Computed values

Task: estimate the DFT (r2SCAN) result for heavily silicon-doped BAs (F-43m, 2.3×10²¹ dopant atoms/cm³ on 6.25% of the boron sites) (periodically repeated neutral dopants, lattice constants fixed at the undoped r2SCAN values, no SOC) (remark: not checked against measurements).
Answer: electron Fermi energy (E_F − E_c) from the unperturbed host band structure at the same carrier concentration 0.440 eV and N(E_F) of the undoped host with rigid bands filled to the same electron concentration 9.4e+21 per eV per cm³

Task: estimate the HSE06 on r2SCAN geometries result for Si-doped InAlP₂ (P-4m2, 1.4×10²¹ cm⁻³, 12.5% of In sites substituted) (ordered alloy, neutral dopants in a periodic supercell, undoped r2SCAN lattice parameters, without SOC) (remark: not checked against measurements; the Fermi level is uncertain; the sampled k-points may miss some valleys).
Answer: Fermi energy measured from the bottom of the conduction band 0.403 eV

Task: estimate the TASK on r2SCAN geometries result for S-doped GaAlAs₂ (P-4m2, 1.4×10²¹ cm⁻³, 6.25% of As sites substituted) (ordered alloy, neutral dopants in a periodic supercell, undoped r2SCAN lattice parameters, without SOC) (remark: not checked against measurements).
Answer: electron Fermi energy (E_F − E_c) from the unperturbed host band structure at the same carrier concentration 0.586 eV and N(E_F) of the undoped host with rigid bands filled to the same electron concentration 6.9e+21 per eV per cm³

Task: estimate the HSE06 on r2SCAN geometries result for the F-43m BP host with selenium incorporated at 1.56% of the phosphorus lattice positions (6.7×10²⁰ cm⁻³) (periodically repeated neutral dopants, lattice constants fixed at the undoped r2SCAN values, no SOC) (remark: not checked against measurements).
Answer: electron Fermi energy (E_F − E_c) from the unperturbed host band structure at the same carrier concentration 0.200 eV and N(E_F) of the undoped host with rigid bands filled to the same electron concentration 5.2e+21 per eV per cm³

Q: What does DFT (r2SCAN) give for 2H-CdSe (P6₃mc) with Br substituting for 2.78% of the Se, 4.9×10²⁰ cm⁻³ (neutral dopant repeated periodically, cell clamped at the dopant-free r2SCAN+rVV10 lattice, SO coupling ignored) (remark: not checked against measurements)?
A: The Fermi level relative to the conduction band minimum of the undoped host at the same electron concentration with a jellium background is 1.100 eV.

Task: estimate the HSE06 on r2SCAN geometries result for antimony-doped diamond (Fd-3m, 3.12% of C sites substituted, 5.5×10²¹ cm⁻³) (periodically repeated neutral dopants, lattice constants fixed at the undoped r2SCAN values, no SOC) (remark: not checked against measurements).
Answer: electron Fermi energy (E_F − E_c) from the unperturbed host band structure at the same carrier concentration 0.654 eV and N(E_F) of the undoped host with rigid bands filled to the same electron concentration 1.5e+22 per eV per cm³

Task: estimate the HSE06 on r2SCAN geometries result for heavily selenium-doped BAs (F-43m, 2.3×10²¹ dopant atoms/cm³ on 6.25% of the arsenic sites) (periodically repeated neutral dopants, lattice constants fixed at the undoped r2SCAN values, no SOC) (remark: not checked against measurements).
Answer: Fermi energy measured from the bottom of the conduction band 0.435 eV

Task: estimate the TASK on r2SCAN geometries result for the F-43m BP host with tellurium incorporated at 1.56% of the phosphorus lattice positions (6.7×10²⁰ cm⁻³) (periodically repeated neutral dopants, lattice constants fixed at the undoped r2SCAN values, no SOC) (remark: not checked against measurements).
Answer: Fermi energy measured from the bottom of the conduction band 0.198 eV

Task: estimate the HSE06 on r2SCAN geometries result for heavily sulfur-doped GaP (F-43m, 1.5×10²¹ dopant atoms/cm³ on 6.25% of the phosphorus sites) (periodically repeated neutral dopants, lattice constants fixed at the undoped r2SCAN values, no SOC) (remark: not checked against measurements).
Answer: electron Fermi energy (E_F − E_c) from the unperturbed host band structure at the same carrier concentration 0.336 eV and N(E_F) of the undoped host with rigid bands filled to the same electron concentration 8.9e+21 per eV per cm³

Q: What does HSE06 on r2SCAN geometries give for heavily sulfur-doped BP (F-43m, 1.3×10²¹ dopant atoms/cm³ on 3.12% of the phosphorus sites) (periodically repeated neutral dopants, lattice constants fixed at the undoped r2SCAN values, no SOC) (remark: not checked against measurements)?
A: The electron Fermi energy (E_F − E_c) from the unperturbed host band structure at the same carrier concentration is 0.310 eV and the N(E_F) of the undoped host with rigid bands filled to the same electron concentration is 6.9e+21 per eV per cm³.

Q: What does HSE06 on r2SCAN geometries give for the F-43m AlAs host with silicon incorporated at 1.56% of the aluminum lattice positions (3.4×10²⁰ cm⁻³) (periodically repeated neutral dopants, lattice constants fixed at the undoped r2SCAN values, no SOC) (remark: not checked against measurements)?
A: The electron Fermi energy (E_F − E_c) from the unperturbed host band structure at the same carrier concentration is 0.224 eV and the N(E_F) of the undoped host with rigid bands filled to the same electron concentration is 2.5e+21 per eV per cm³.

Task: estimate the TASK on r2SCAN geometries result for heavily silicon-doped GaP (F-43m, 1.5×10²¹ dopant atoms/cm³ on 6.25% of the gallium sites) (periodically repeated neutral dopants, lattice constants fixed at the undoped r2SCAN values, no SOC) (remark: not checked against measurements; the sampled k-points may miss some valleys).
Answer: Fermi level relative to the conduction band minimum of the undoped host at the same electron concentration with a jellium background 0.330 eV

Task: estimate the DFT (r2SCAN) result for cubic BN (F-43m) with Se on 6.25% of the N sites (5.3×10²¹ cm⁻³) (periodic array of neutral dopants, at the undoped r2SCAN lattice, no spin-orbit coupling) (remark: not checked against measurements; the Fermi level is uncertain).
Answer: Fermi energy measured from the bottom of the conduction band 0.982 eV

Q: What does TASK on r2SCAN geometries give for hafnium-doped α-Ga₂O₃ (R-3c), 3.12% Ga-site substitution, 1.3×10²¹ cm⁻³ (periodically repeated neutral dopants, lattice constants fixed at the undoped r2SCAN values, no SOC) (remark: not checked against measurements)?
A: The electron Fermi energy (E_F − E_c) from the unperturbed host band structure at the same carrier concentration is 1.208 eV and the N(E_F) of the undoped host with rigid bands filled to the same electron concentration is 2e+21 per eV per cm³.

Task: estimate the DFT (r2SCAN) result for Te-doped Si₃Ge (P-4m2, 3.12% of Ge sites substituted, 3.8×10²⁰ cm⁻³) (ordered alloy, neutral dopants in a periodic supercell, undoped r2SCAN lattice parameters, without SOC) (remark: not checked against measurements; the sampled k-points may miss some valleys).
Answer: Fermi energy measured from the bottom of the conduction band 0.488 eV

Task: estimate the TASK on r2SCAN geometries result for arsenic-doped diamond (Fd-3m, 3.12% of C sites substituted, 5.5×10²¹ cm⁻³) (periodically repeated neutral dopants, lattice constants fixed at the undoped r2SCAN values, no SOC) (remark: not checked against measurements).
Answer: electron Fermi energy (E_F − E_c) from the unperturbed host band structure at the same carrier concentration 0.674 eV and N(E_F) of the undoped host with rigid bands filled to the same electron concentration 1.4e+22 per eV per cm³

Q: What does DFT (r2SCAN) give for Sn-doped α-Ga₂O₃ (space group R-3c), 1.56% Sn on the Ga sublattice, 6.5×10²⁰ cm⁻³ (periodically repeated neutral dopants, lattice constants fixed at the undoped r2SCAN values, no SOC) (remark: not checked against measurements)?
A: The Fermi energy measured from the bottom of the conduction band is 0.870 eV.

Task: estimate the DFT (r2SCAN) result for Ga_Zn-doped Zn₂SnO₄ (P₄₁₂₂) at 3.12% Zn-site occupancy, 7.7×10²⁰ cm⁻³ (neutral dopant in a periodic supercell, site coordinated by 6 O, undoped r2SCAN lattice parameters, site symmetry 2, without SOC) (remark: not checked against measurements; another form is close in energy, and other methods may prefer it).
Answer: electron Fermi energy (E_F − E_c) from the unperturbed host band structure at the same carrier concentration 0.966 eV and N(E_F) of the undoped host with rigid bands filled to the same electron concentration 1.5e+21 per eV per cm³

Q: What does DFT (r2SCAN) give for Te-doped GaAlAs₂ (P-4m2, 1.4×10²¹ cm⁻³, 6.25% of As sites substituted) (ordered alloy, neutral dopants in a periodic supercell, undoped r2SCAN lattice parameters, without SOC) (remark: not checked against measurements; the sampled k-points may miss some valleys)?
A: The Fermi level relative to the conduction band minimum of the undoped host at the same electron concentration with a jellium background is 0.548 eV.

Task: estimate the TASK on r2SCAN geometries result for tin-doped α-Ga₂O₃ (R-3c), 6.25% Ga-site substitution, 2.6×10²¹ cm⁻³ (periodically repeated neutral dopants, lattice constants fixed at the undoped r2SCAN values, no SOC) (remark: not checked against measurements).
Answer: Fermi energy measured from the bottom of the conduction band 1.565 eV

Task: estimate the TASK on r2SCAN geometries result for InGaZnO4 (R3m) with Ta on 4% of the Ga sites (4.9×10²⁰ cm⁻³) (crystal with Ga and Zn in separate layers, periodic array of neutral dopants, at the undoped r2SCAN lattice, no spin-orbit coupling) (remark: not checked against measurements).
Answer: Fermi level relative to the conduction band minimum of the undoped host at the same electron concentration with a jellium background 1.061 eV

Task: estimate the LAK on r2SCAN geometries result for InN (P63mc) with Se on 1.39% of the N sites (4.5×10²⁰ cm⁻³) (periodic array of neutral dopants, at the undoped r2SCAN lattice, no spin-orbit coupling) (remark: not checked against measurements).
Answer: Fermi level relative to the conduction band minimum of the undoped host at the same electron concentration with a jellium background 1.181 eV

Task: estimate the DFT (r2SCAN) result for GaN (space group P63mc) doped with 2.7×10²¹ cm⁻³ Hf (6.25% of the Ga sublattice) (periodically repeated neutral dopants, lattice constants fixed at the undoped r2SCAN values, no SOC) (remark: not checked against measurements; the Fermi level is uncertain).
Answer: Fermi energy measured from the bottom of the conduction band 1.792 eV

Q: What does DFT (r2SCAN) give for R3m InGaZnO₄ with 11.1% of the Zn atoms replaced by Ge (1.4×10²¹ cm⁻³) (layered Ga/Zn ordering, periodically repeated neutral impurities of C_s symmetry, r2SCAN lattice of the pure host crystal, spin-orbit coupling not included) (remark: not checked against measurements)?
A: The Fermi level relative to the conduction band minimum of the undoped host at the same electron concentration with a jellium background is 1.888 eV.